Calculated properties

With HSEsol, we obtain for magnesium zinc selenide (MgZnSe$_{2}$) [Pmn2$_{1}$] (remark: doubtful) a hole mass (harmonic mean over directions) of 0.389 m_e.
Calculations on the (11-20) surface of Ga4AlP3As2 [R3m] (7.8 Å film) with DFT (LDA) yield an ionization energy of 5.46 eV.
With MACE-MPA-0 (machine-learned potential), we obtain for zirconium zinc antimonide (Zr$_{6}$ZnSb$_{2}$) [P$\bar{6}$2m] a bulk modulus of 101 GPa.
Calculations on a neutral Ru vacancy in lanthanum ruthenium iridium phosphide (LaRuIrP$_{2}$) [P4/nmm] (30-atom cell) with DFT-r2SCAN yield a density of states within about 0.4 eV of the Fermi level of 0.406 states/eV per atom.
Calculations on a (11$\bar{2}$0)-oriented surface of barium palladium aluminum antimonide (Ba$_{2}$Pd$_{6}$AlSb) [R$\bar{3}$m] (10.3 Å film) with optB88-vdW (remark: doubtful: the cell's symmetry or starting geometry may have kept it from a lower structure) yield a density of states within about 0.2 eV of the Fermi level of 0.567 states/eV per atom.
With DFT-HSE06, we obtain for Sc-site Lu in strontium scandium oxide (SrSc$_{2}$O$_{4}$) [Cmcm] (1 in 12) a lattice constant a of 3.188 Å, a lattice constant b of 10.48 Å, a lattice constant c of 10.62 Å, a mean distance from the doped site to its 6 nearest neighbours of 2.224 Å and a change in volume per atom of 1.118 %.
With DFT-HSE06, we obtain for a (110) thin film of Ba$_{3}$Ag$_{5}$ intermetallic (about 9 Å thick, with Ca for the outermost Ba) a work function of 2.92 eV.
Calculations on Zr-site Ti in zirconium molybdenum germanide (Zr$_{2}$MoGe$_{2}$) [P4/mbm] (1 in 12) with DFT-HSE06 yield a substitution energy of 0.62 eV.
With WC, we obtain for a neutral Sn-on-In antisite in Sr3PtIn3Sn2 [P31m] (27-atom cell, from the pure elements) (remark: doubtful: it includes the strain energy of another functional's geometry) a formation energy of -0.10 eV.
With DFT-PBEsol, we obtain for a neutral Al-on-La antisite defect (7-fold site) in lanthanum aluminum silicide (La$_{2}$AlSi) [Pmc2$_{1}$] (32-atom cell, from the pure elements) a formation energy of 1.91 eV.
With DFT-r2SCAN, we obtain for a (1 1 1)-oriented surface of Mg$_{6}$Si$_{2}$N [Fm$\bar{3}$m] (9.8 Å film) an electron affinity of 3.62 eV.
With EAM (force field), we obtain for Zr$_{4}$CoPt intermetallic [P4/mcc] an elastic constant C44 of 40.74 GPa, a Poisson's ratio (Hill average) of 0.397, a longitudinal speed of sound in a polycrystal of 4.379 km/s, a transverse speed of sound in a polycrystal of 1.808 km/s and an elastic Debye temperature of 226.1 K.
With vdW-DF-cx, we obtain for a (1 1 0)-oriented surface of Ta$_{2}$Nb$_{2}$Mn intermetallic [I4/mmm] (8.9 Å film) a density of states within about 0.2 eV of the Fermi level of 1.100 states/eV per atom.
Calculations on a (11$\bar{2}$0)-oriented surface of cerium palladium antimonide (CePdSb) [P6$_{3}$/mmc] (9.1 Å film) with DFT-PBEsol yield a net magnetic moment of 0.33 μB/atom.
Calculations on a neutral La vacancy in magnesium lanthanum nickel silicide (MgLaNi$_{2}$Si$_{2}$) [P$\bar{3}$m1] (24-atom cell, from the pure elements) with DFT-HSE06 (remark: doubtful: it includes the strain energy of another functional's geometry) yield a formation energy of 4.60 eV.
Calculations on Mo-site vanadium in molybdenum rhenium tin sulfide (Mo$_{2}$ReSnS$_{8}$) [Cm] (1 in 4) with rVV10 (remark: doubtful: it relaxed to a cell whose proportions differ from the given one's by over 8%) yield a density of states within about 0.4 eV of the Fermi level of 0.239 states/eV per atom.